Compound, System, Method, Remark, Result
"thermal ALD of Rh on Rh(111) from [RhCl(PF3)2]2, then H2O", "doses: 10 Pa for 2 s then 100 Pa for 10 s, with 5 s purges", a mean-field microkinetic model on RPBE//rev-vdW-DF2 (worse than guessing on published processes), "this model missed its lab check; no growth of Rh; that may be false, as this functional puts deposition too far uphill", net growth per cycle (GPC) of Rh at 100 °C 0.00 atoms/nm²; net growth per cycle (GPC) of Rh at 200 °C 0.00 atoms/nm²
"RhCp(C2H4)2/SiH2Cl2 thermal ALD process for RhSi on Si-terminated RhSi(011) (MnP type, b < a < c setting)", "doses: 10 Pa for 2 s then 100 Pa for 10 s, with 5 s purges", a mean-field microkinetic model on optB88-vdW//rev-vdW-DF2 (worse than guessing on published processes), "this model missed its lab check; the model has no sink for the precursor's carbon, so any that stays limits growth; some by-products' volatility is assumed; self-limited growth", net growth per cycle (GPC) of Rh at 400 °C 5.2 atoms/nm²; net growth per cycle (GPC) of Si at 400 °C 5.3 atoms/nm²